Simulation summary

1. Pb2ZrTiO6 (R3m): vdW-DF-cx energy relative to the Pmm2 phase -6.78 meV per atom
2. MgZnO₂ (R3̄m): DFT (PBE) (remark: doubtful: it includes the strain energy of another functional's geometry) energy relative to the Pmm2 phase 1.99 meV per atom
3. BaSrZr₂O₆ (Cmmm): DFT (PBEsol) (remark: doubtful: it includes the strain energy of another functional's geometry) energy relative to the Pmm2 phase -5.94 meV per atom
4. Pb₂SnTiO₆ (Fm3̄m): WC (remark: doubtful: it includes the strain energy of another functional's geometry) energy relative to the Pmm2 phase 2.91 meV per atom
5. Ta₂O₅ (Pmmn): DFT (PBE) (remark: doubtful: it includes the strain energy of another functional's geometry) energy relative to the Pmm2 phase -44.36 meV per atom
6. Ba2SnTiO6 (Fm-3m): DFT (LDA) (remark: doubtful: it includes the strain energy of another functional's geometry) energy relative to the Pmm2 phase -14.55 meV per atom
7. TiHf (P4/mmm): revPBE (remark: doubtful: it includes the strain energy of another functional's geometry) energy relative to the Pmm2 phase 78.15 meV per atom
8. zinc-blende SiGe (F-43m): r2SCAN+rVV10 energy relative to the Pmm2 phase 3.20 meV per atom
9. Sr2ZrTiO6 (P4mm): PBE+U (remark: doubtful: it includes the strain energy of another functional's geometry) energy relative to the Pmm2 phase 0.39 meV per atom